Within r²SCAN+rVV10, AlMeCl2 adsorbed on Si0.5Ge0.5(100)-(2×1), with one H on each dimer atom (coverage 0.82 per nm², intact) (remark: one random arrangement of the alloy) is found to have a shortest bond from adsorbate Al to surface H of 1.83 Å, a largest change in Al-Cl bond length on adsorption of 0.041 Å, a largest change in Al-C bond length on adsorption of 0.010 Å and a largest change in C-H bond length on adsorption of 0.002 Å.